Calculated properties

[r²SCAN] polar o-HfO2 co-doped on the cation sublattice with La (6.25%) and V (6.25%), unstressed, one Hf28La2V2O64 special quasi-random structure, single-domain, long axis labelled 1, positive 3 along the polarization relative to the fluorite parent phase (remark: not checked against measurements): e31 = -1.98 C m⁻², e32 = -1.33 C m⁻², e15 = 0.68 C m⁻², e24 = 0.86 C m⁻²